r²SCAN+rVV10 gives the reaction S-S + HCl → S-Cl + H-S of one molecule with one S-S bond in amorphous phase of GeS2 (at one 2.06 Å bond picked for a low product, with the attacked S bonded to 1 S and 1 Ge, and the leaving S to 1 S and 1 Ge at an angle of 114° to the bond) (remark: barely checked against measurements; a learned potential made the glass; probably about 0.2 eV too low, to judge by coupled cluster on molecules) a ΔE‡ (relative to the separated gas molecule and glass) of 1.61 eV and an activation energy Ea from the lowest-energy pre-reaction state at the bond of 2.06 eV.
PBE0-D3(BJ) on r²SCAN+rVV10 geometries gives the reaction Ge-Se + H2O → Ge-OH + H-Se of one molecule with one Ge-Se bond in amorphous phase of GeSe (one scissile bond of 2.52 Å selected for a low-lying transition state, with 3 Se around the target Ge and 2 Ge around the leaving Se, whose other bond is at 89° to it) (remark: barely checked against measurements; a learned potential made the glass; probably about 0.2 eV too low, to judge by coupled cluster on molecules; the attacked bond doesn't fully break; a higher saddle may lie on the way) a ΔE‡ (relative to the separated gas molecule and glass) of 0.60 eV and an activation energy Ea from the lowest-energy pre-reaction state at the bond of 0.97 eV.
PBE0-D3(BJ) on r²SCAN+rVV10 geometries predicts that the reaction Si-Si + H2 → Si-H + H-Si of one molecule with one Si-Si bond in amorphous Si44O66 cell representing SiOₓ at x = 1.5 (bond length 2.36 Å, site chosen for a low transition state and low product, attacked atom Si (2 O, 2 Si), leaving atom Si (2 O, 2 Si, at 100°, 101° and 108° to the bond)) (remark: barely checked against measurements; the glass is a bond-switching model; other bonds change too; probably about 0.2 eV too low, to judge by coupled cluster on molecules; the highest of 2 saddles) has a ΔE‡ (relative to the separated gas molecule and glass) of 1.76 eV and an activation energy Ea from the lowest-energy pre-reaction state at the bond of 1.49 eV.
PBE0-D3(BJ) on r²SCAN+rVV10 geometries gives the reaction Si-O + HBr → Si-Br + H-O of one molecule with one Si-O bond in fluorosilicate glass (SiOF) with 7 atomic percent fluorine (model composition Si36F8O68) (for one representative 1.62 Å Si–O bond, attacked Si coordinated by 4 O, leaving O by 2 Si, Si–O–Si angle 142°) (remark: barely checked against measurements; the glass is a bond-switching model; probably about 0.2 eV too low, to judge by coupled cluster on molecules; the highest of 2 saddles) a ΔE‡ (relative to the separated gas molecule and glass) of 1.81 eV and an activation energy Ea from the lowest-energy pre-reaction state at the bond of 2.26 eV.
r²SCAN on r²SCAN+rVV10 geometries gives the reaction Si-O + H2 → Si-H + H-O of one molecule with one Si-O bond in SiO2 (amorphous, low density) (for one representative 1.61 Å Si–O bond, attacked Si coordinated by 4 O, leaving O by 2 Si, Si–O–Si angle 125°) (remark: barely checked against measurements; the glass is a bond-switching model; probably about 0.2 eV too low, to judge by coupled cluster on molecules; leaves out any barrier to the bond's final parting) a ΔE‡ (relative to the separated gas molecule and glass) of 2.69 eV and an activation energy Ea from the lowest-energy pre-reaction state at the bond of 2.64 eV.
r²SCAN+rVV10 gives the reaction Si-C + HCl → Si-Cl + H-C of one molecule with one Si-C bond in Si40C44H60 model of a-SiC:H at 42 at% H (one 1.88 Å site chosen for a low transition-state energy, attacked Si having 3 C and 1 Si nearest neighbours, leaving C having 2 H and 2 Si, at angles of 111°, 111° and 112° to the bond) (remark: barely checked against measurements; the glass is a bond-switching model; probably about 0.2 eV too low, to judge by coupled cluster on molecules) a ΔE‡ (relative to the separated gas molecule and glass) of 0.68 eV and an activation energy Ea from the lowest-energy pre-reaction state at the bond of 1.02 eV.
r²SCAN+rVV10 gives the reaction Si-O + CH3OH → Si-OCH3 + H-O of one molecule with one Si-O bond in organosilica glass (SiCOH) with equimolar CH3 and Si (model composition Si22C22O33H66) (single site chosen for a low-energy product: bond length 1.63 Å, Si under attack with 4 O neighbors, departing O with 2 Si neighbors and a bond angle of 128°) (remark: barely checked against measurements; the glass is a bond-switching model; probably about 0.2 eV too low, to judge by coupled cluster on molecules) a ΔE‡ (relative to the separated gas molecule and glass) of 1.64 eV and an activation energy Ea from the lowest-energy pre-reaction state at the bond of 1.75 eV.
PBE0-D3(BJ) on r²SCAN+rVV10 geometries gives the reaction Si-O + H2S → Si-SH + H-O of one molecule with one Si-O bond in amorphous silicon oxycarbide with 9% C and no H (modelled as Si42C10O64) (lowest found in a search over such bonds) (remark: barely checked against measurements; the glass is a bond-switching model; probably about 0.2 eV too low, to judge by coupled cluster on molecules) a ΔE‡ (relative to the separated gas molecule and glass) of 0.42 eV.
HSE06-D3(BJ)//r²SCAN+rVV10 gives the etch step (*N)SiF3 + Cl(g) → *N• + SiClF3(g) (Cl• breaking the last Si-N back bond, from the Si side; once the site has reacted with 2 HF) on amorphous Si3N4 with 4.3 F and 4.3 NH per nm² (site with one Si atom initially bonded to three F (1.57, 1.58, 1.58 Å) and one N (1.67 Å), 1.16 nm² surface cell) (remark: this method missed its lab check on barriers; a higher saddle may lie on the way; its edge-sharing tetrahedra may be unusually reactive; one patch of a glass that a learned potential made; one site of one small amorphous model; semilocal DFT tends to lower or remove radicals' barriers; the surface is metastable, as it has a lower form; without the halogen atom's spin-orbit coupling) an apparent activation barrier relative to the separated reactants of 0.13 eV.
rev-vdW-DF2 on r²SCAN+rVV10 geometries predicts that the reaction Si-N + H2 → Si-H + H-N of one molecule with one Si-N bond in amorphous phase of Hf2Si2O5N2 (at one 1.68 Å bond picked as typical, with the attacked Si bonded to 2 O and 2 N, and the leaving N to 2 Si and 1 Hf at angles of 126° and 134° to the bond) (remark: barely checked against measurements; a learned potential made the glass; probably about 0.2 eV too low, to judge by coupled cluster on molecules; the search is unsure in glasses with a metal; the attacked bond doesn't fully break; a higher saddle may lie on the way) has a ΔE‡ (relative to the separated gas molecule and glass) of 2.59 eV and an activation energy Ea from the lowest-energy pre-reaction state at the bond of 1.68 eV.
HSE06-D3(BJ)//r²SCAN+rVV10 predicts that the etch step (*Si)3Si• + PF5(g) → (*Si)3SiF + PF4(g) (the dangling bond taking F from PF5) on F-terminated Si(111) with one F per top-layer Si atom (periodic surface cell, 1.15 nm² in area) (remark: this method missed its lab check on barriers; a structure isn't fully relaxed; semilocal DFT tends to lower or remove radicals' barriers) has an apparent activation barrier relative to the separated reactants of 0.82 eV.
rev-vdW-DF2 on r²SCAN+rVV10 geometries gives the reaction Ge-Se + H2O → Ge-OH + H-Se of one molecule with one Ge-Se bond in amorphous GeSe2 (at one 2.41 Å bond picked for a low transition state, with the attacked Ge bonded to 4 Se, and the leaving Se to 2 Ge at an angle of 108° to the bond) (remark: barely checked against measurements; a learned potential made the glass; probably about 0.2 eV too low, to judge by coupled cluster on molecules; the highest of 2 saddles) a ΔE‡ (relative to the separated gas molecule and glass) of 0.20 eV and an activation energy Ea from the lowest-energy pre-reaction state at the bond of 0.56 eV.
PBE0-D3(BJ) on r²SCAN+rVV10 geometries gives the reaction Si-O + HBr → Si-Br + H-O of one molecule with one Si-O bond in amorphous phase of MgSiO3 (at one 1.64 Å bond of the attacked SiO4 unit, selected for low transition-state energy, the leaving O bound to 1 Si and 2 Mg at 116° and 134° from the bond) (remark: barely checked against measurements; a learned potential made the glass; other bonds change too; probably about 0.2 eV too low, to judge by coupled cluster on molecules; the search is unsure in glasses with a metal; the highest of 2 saddles; a higher saddle may lie on the way) a ΔE‡ (relative to the separated gas molecule and glass) of 0.95 eV.
PBE0-D3(BJ) on r²SCAN+rVV10 geometries predicts that the reaction Sr-O + H2 → Sr-H + H-O of one molecule with one Sr-O bond in amorphous SrTiO3 (at one 2.54 Å bond picked for a low transition state, with the attacked Sr bonded to 7 O, and the leaving O to 1 Ti and 3 Sr at angles of 100°, 104° and 146° to the bond) (remark: barely checked against measurements; a learned potential made the glass; other bonds change too; probably about 0.2 eV too low, to judge by coupled cluster on molecules; the search is unsure in glasses with a metal; reducing the cations instead may be far more favourable; the attacked bond doesn't fully break) has a ΔE‡ (relative to the separated gas molecule and glass) of 0.14 eV.
HSE06-D3(BJ)//r²SCAN+rVV10 predicts that the etch step COF2(g) → COF (on 1 O) + F (on 1 W) (COF2 breaking its C-F bond) on clean monoclinic WO3(001) surface (periodic surface cell, 1.08 nm² in area) (remark: not checked against measurements) has an apparent activation barrier relative to the separated reactants of 0.86 eV and an Ea,rev of 1.06 eV.
rev-vdW-DF2//r²SCAN+rVV10 gives the reaction O-Zr(C5H5)(NMe2)2* + O3 → O-Zr(C5H5)(NMe2)(NMeCH2-OOOH)* (oxidant's insertion; following O-H* + ZrCp(NMe2)3 → O-Zr(C5H5)(NMe2)2* + HNMe2; the grafted Zr is bonded to two O of the surface) on monoclinic ZrO2(-111) ALD starting surface with 4.5 bridging hydroxyls (OH) per nm² (slab model with a 1.33 nm² lateral cell) (remark: not checked against measurements; a barrierless path may exist; a lower path may exist; a spin crossing wasn't calculated; one determinant describes ozone poorly; other bonds change too) a relative energy of the transition state (zero = separated reactants) of -0.23 eV and a barrier for the back reaction out of an intermediate of 2.35 eV.
rev-vdW-DF2 on r²SCAN+rVV10 geometries gives the reaction Si-OH + CH3OH → Si-OCH3 + H2O of one molecule with one Si-OH bond in amorphous SiO2 with one OH group to six Si (modelled as Si36O75H6) (lowest found in a search over such bonds) (remark: barely checked against measurements; the glass is a bond-switching model; probably about 0.2 eV too low, to judge by coupled cluster on molecules) a ΔE‡ (relative to the separated gas molecule and glass) of 0.42 eV.
HSE06-D3(BJ)//r²SCAN+rVV10 gives the reaction GaCH3(g) + NH2* → NH(GaH(CH3))* (insertion in a surface bond) at a surface In atom on otherwise H-covered InN(0001) (H on three top atoms in four, a neighbouring In bears H, 1.30 nm² cell) (remark: not checked against measurements; the path was followed in a higher electronic state; the surface rearranged as it relaxed) a relative energy of the transition state (zero = separated reactants) of -0.88 eV and a reverse reaction barrier of 0.89 eV.
r²SCAN+rVV10 gives the reaction Al-O + NH3 → Al-NH2 + H-O of one molecule with one Al-O bond in amorphous phase of LaAlO3 (average of 3 typical bonds) (remark: barely checked against measurements; a learned potential made the glass; probably about 0.2 eV too low, to judge by coupled cluster on molecules; the search is unsure in glasses with a metal; at some sites the attacked bond doesn't fully break; at some sites it includes a lasting rearrangement of the glass) a ΔE‡ (relative to the separated gas molecule and glass) of 2.08 eV.
rev-vdW-DF2 on r²SCAN+rVV10 geometries predicts that the reaction Si-Si + HCl → Si-Cl + H-Si of one molecule with one Si-Si bond in H12Si108 model of a-Si:H with 10% H (for a typical Si–Si bond of 2.41 Å, with 4 Si neighbors on the attacked atom and 4 on the leaving atom, whose other bonds make angles of 90°, 107° and 118° with this bond) (remark: barely checked against measurements; a learned potential made the glass; other bonds change too; some cells of the glass have a lower form; probably about 0.2 eV too low, to judge by coupled cluster on molecules; the highest of 2 saddles) has a ΔE‡ (relative to the separated gas molecule and glass) of 0.35 eV.
r²SCAN on r²SCAN+rVV10 geometries gives the reaction Zn-O + HF → Zn-F + H-O of one molecule with one Zn-O bond in amorphous Zn2SiO4 (mean over 2 typical bonds) (remark: barely checked against measurements; a learned potential made the glass; probably about 0.2 eV too low, to judge by coupled cluster on molecules; the search is unsure in glasses with a metal; many such bonds gave no path; the molecule may have easier ways to react; at some sites the attacked bond doesn't fully break; at some sites a higher saddle may lie on the way) a ΔE‡ (relative to the separated gas molecule and glass) of 0.88 eV.
PBE0-D3(BJ) on r²SCAN+rVV10 geometries predicts that the reaction Si-O + HBr → Si-Br + H-O of one molecule with one Si-O bond in amorphous phase of Si4O5N2 (attack at the Si of one SiO3N1 unit, 1.66 Å bond taken as typical, leaving O shared by 2 Si with a bridging angle of 93°) (remark: barely checked against measurements; a learned potential made the glass; probably about 0.2 eV too low, to judge by coupled cluster on molecules; the attacked bond doesn't fully break) has a ΔE‡ (relative to the separated gas molecule and glass) of 2.11 eV and an activation energy Ea from the lowest-energy pre-reaction state at the bond of 0.82 eV.
r²SCAN on r²SCAN+rVV10 geometries predicts that the reaction In-O + H2 → In-H + H-O of one molecule with one In-O bond in amorphous InGaZnO4 (mean over 3 typical bonds) (remark: barely checked against measurements; a learned potential made the glass; probably about 0.2 eV too low, to judge by coupled cluster on molecules; the search is unsure in glasses with a metal; reducing the cations instead may be far more favourable) has a ΔE‡ (relative to the separated gas molecule and glass) of 1.75 eV.
r²SCAN+rVV10 gives the reaction C-C + HBr → C-Br + H-C of one molecule with one C-C bond in hydrogenated amorphous carbon with 36 atomic percent hydrogen (simulated as C96H54) (at one 1.58 Å bond picked for a low transition state, with the attacked C bonded to 4 C, and the leaving C to 1 H and 2 C at angles of 110° and 125° to the bond) (remark: barely checked against measurements; the glass is a bond-switching model; probably about 0.2 eV too low, to judge by coupled cluster on molecules; a higher saddle may lie on the way) a ΔE‡ (relative to the separated gas molecule and glass) of 0.28 eV.
PBE0-D3(BJ) on r²SCAN+rVV10 geometries gives the reaction Si-O + HBr → Si-Br + H-O of one molecule with one Si-O bond in B- and P-doped silica glass with B:P:Si = 3:2:14 (simulated as Si28B6P4O75) (lowest of all such bonds tested) (remark: barely checked against measurements; the glass is a bond-switching model; probably about 0.2 eV too low, to judge by coupled cluster on molecules; a higher saddle may lie on the way) a ΔE‡ (relative to the separated gas molecule and glass) of 0.69 eV.
rev-vdW-DF2 on r²SCAN+rVV10 geometries gives the reaction Sn-O + NH3 → Sn-NH2 + H-O of one molecule with one Sn-O bond in amorphous phase of SnO2 (lowest of all such bonds tested) (remark: barely checked against measurements; a learned potential made the glass; probably about 0.2 eV too low, to judge by coupled cluster on molecules; the search is unsure in glasses with a metal; the attacked bond doesn't fully break) a ΔE‡ (relative to the separated gas molecule and glass) of 0.61 eV.
PBE0-D3(BJ) on r²SCAN+rVV10 geometries gives the reaction La-O + CH3OH → La-OCH3 + H-O of one molecule with one La-O bond in amorphous phase of La2Si2O7 (at one representative 2.74 Å La–O bond, attacked La coordinated by 7 O, leaving O by 4 La at 94°, 105° and 133° to that bond) (remark: barely checked against measurements; a learned potential made the glass; other bonds change too; probably about 0.2 eV too low, to judge by coupled cluster on molecules; the search is unsure in glasses with a metal) a ΔE‡ (relative to the separated gas molecule and glass) of 1.51 eV and an activation energy Ea from the lowest-energy pre-reaction state at the bond of 0.13 eV.
PBE0-D3(BJ) on r²SCAN+rVV10 geometries predicts that the reaction Zn-O + H2O → Zn-OH + H-O of one molecule with one Zn-O bond in amorphous phase of ZnSnO3 (for cleavage of one typical 2.06 Å bond between the Zn under attack (bound to 4 O) and the departing O (bound to 3 Zn and 1 Sn, at 86°, 109° and 118° to that bond)) (remark: barely checked against measurements; a learned potential made the glass; other bonds change too; probably about 0.2 eV too low, to judge by coupled cluster on molecules; the search is unsure in glasses with a metal) has a ΔE‡ (relative to the separated gas molecule and glass) of 1.12 eV.
rev-vdW-DF2 on r²SCAN+rVV10 geometries predicts that the reaction Hf-O + NH3 → Hf-NH2 + H-O of one molecule with one Hf-O bond in amorphous phase of La2Hf2O7 (at one 1.99 Å bond picked for a low product, with the attacked Hf bonded to 5 O, and the leaving O to 2 Hf and 2 La at angles of 95°, 124° and 127° to the bond) (remark: barely checked against measurements; a learned potential made the glass; other bonds change too; probably about 0.2 eV too low, to judge by coupled cluster on molecules; the search is unsure in glasses with a metal; the attacked bond doesn't fully break; a higher saddle may lie on the way) has a ΔE‡ (relative to the separated gas molecule and glass) of 1.07 eV.
PBE0-D3(BJ) on r²SCAN+rVV10 geometries gives the reaction Si-H + HCl → Si-Cl + H2 of one molecule with one Si-H bond in hydrogenated amorphous silicon carbonitride (SiCN:H) with 21% H (modelled as Si46N32C26H28) (at one 1.49 Å bond picked for a low transition state, with the attacked Si bonded to 1 H and 3 C, and the leaving H to 1 Si) (remark: barely checked against measurements; the glass is a bond-switching model; this glass's gap and easiest reactions may be those of defects; probably about 0.2 eV too low, to judge by coupled cluster on molecules) a ΔE‡ (relative to the separated gas molecule and glass) of 0.79 eV and an activation energy Ea from the lowest-energy pre-reaction state at the bond of 1.10 eV.
RPBE//r²SCAN+rVV10 predicts that the etch step (*Ge)2(*GeCl)SiCl + Cl(g) → (*Ge)(*GeCl)SiCl2 + *Ge• (Cl• breaking the Si-Ge back bond, from the Si side) on Si0.5Ge0.5(100)-(2×1), with one Cl on each dimer atom (initial bond lengths at one Si site: Si–Cl 2.04 Å, Si–Ge 2.38, 2.39, 2.46 Å, cell area 1.22 nm²) (remark: r2SCAN+rVV10 missed its lab check on barriers; one random arrangement of the alloy; semilocal DFT tends to lower or remove radicals' barriers; the saddle may be that of another motion; without the halogen atom's spin-orbit coupling) has an apparent activation barrier relative to the separated reactants of -0.14 eV.
r²SCAN on r²SCAN+rVV10 geometries predicts that the reaction As-As + H2 → As-H + H-As of one molecule with one As-As bond in amorphous phase of As2Se3 (at a representative 2.54 Å bond whose attacked As binds 2 Se and 1 As and whose leaving As binds 2 Se and 1 As at 86° and 96° to the bond) (remark: barely checked against measurements; a learned potential made the glass; probably about 0.2 eV too low, to judge by coupled cluster on molecules) has a ΔE‡ (relative to the separated gas molecule and glass) of 1.89 eV and an activation energy Ea from the lowest-energy pre-reaction state at the bond of 1.65 eV.